Simulation summary

compound; space group; case; method; remark; work function [eV]
InCu5Au6; -; (001) slab, slab thickness ca. 13 Å, Miller indices {110} referred to the underlying cubic lattice; N12; -; 4.6
WSTe; P63mc, #186; nanosheet, 4-layer slab; rev-vdW-DF2; doubtful; 3.3
Bi4Rh (110); P4/nbm, #125; t_film = 19.9 Å; HSE12s; -; 4.0
PtV2 (001); Fmmm, #69; t_film = 5.9 Å; MGGAC; doubtful; 5.0
AuNb2 (100); P4/nmm, #129; t_film = 5.0 Å; DFT-LDA; -; 3.7
Sn3CuNi3 (010); Cm, #8; t_film = 4.0 Å; r2SCAN meta-GGA; -; 4.6
Sr4IrAu; P4/mmm; (101) surface, 16.9 Å film; DFT (PBEsol); -; 2.6
Ni4PtSc5 (101); P4/mmm, #123; t_film = 9.3 Å; HSE06 hybrid DFT; -; 3.7
B19 TiPd; Pmma; (100) surface, 13.6 Å film; r2SCAN meta-GGA; -; 4.2
Al6Ga2Fe; -; (10-10) slab, around 12 Å in thickness, indices relative to the ordered structure's axes, outermost Al exchanged for Zr; DFT (PBEsol); -; 4.1
Sn2CuLa8 (010); P-1, #2; t_film = 6.4 Å; r2SCAN meta-GGA; -; 3.2
Nb11Hf (010); Cmmm, #65; t_film = 20.9 Å; HSE12s; -; 4.7